- WNi [P4/mmm], +0.8% biaxial strain in the (001) plane: CHGNet 0.3.0 (machine-learned potential) energy relative to the unstrained cell 1.246 meV/atom, mean in-plane stress, positive in tension 1.632 GPa
- ordered LaGa0.5Al0.5O3 [C2/m]: PBE volume 12 Å³/atom
- Na3VO4 [I-42m]: PBEsol computed band gap 3.9 eV
- Bi3SbS6 [R3m]: SevenNet-0+D3(BJ) (machine-learned potential) elastic constant C44 13.46 GPa, Poisson's ratio (Hill average) 0.326